Computed values

r2SCAN meta-GGA gives a (110)-oriented slab of CsCl (~8 Å thick, outermost Cs replaced by Rb) an electron affinity of 0.78 eV.

rev-vdW-DF2 gives ZrPtS$_{4}$ [Imma] a hole mass (harmonic mean over directions) of 0.669 m_e.

r2SCAN meta-GGA predicts that neutral antisite Hf on the Ti sublattice ($\mathrm{Hf_{Ti}}$) (site 1 of 2) in HfZrTi$_{4}$N$_{6}$ [C2/m] (supercell of 24 atoms) has a mean outward shift of the defect site's first shell of neighbours of 0.034 Å and a largest shift of a host atom of 0.049 Å.

DFT (PBEsol) gives Pd on the Ru site ($\mathrm{Pd_{Ru}}$) in RuNiAl$_{2}$ [P4/mmm] (Pd doping level: 12.5%) a density of states within about 0.4 eV of the Fermi level of 0.323 states/eV per atom.

r2SCAN+rVV10 predicts that Br on the Te site ($\mathrm{Br_{Te}}$) (site 3 of 8) in ZrMo$_{3}$Te$_{8}$ [Pm] (1 of 16 replaced) has a density of states within about 0.4 eV of the Fermi level of 0.485 states/eV per atom.

DFT (PBEsol) gives the (010) surface of SiGe3 [Imm2] (19.6 Å film, hydrogen-capped) a calculated smallest direct gap of 0.156 eV.

r2SCAN meta-GGA predicts that the (0001) surface of LiHg3 [P63/mmc] (7.2 Å film) has a distance between the film's outermost nuclei of 5.166 Å.

PBE+D3 predicts that Na$_{2}$AgCuI$_{4}$ [P$\bar{4}$2m] has a calculated band gap of 1.57 eV.